Calculated properties

We ran r²SCAN+rVV10 on silicon and found that its change in equilibrium volume relative to rev-vdW-DF2 is -1.2 %.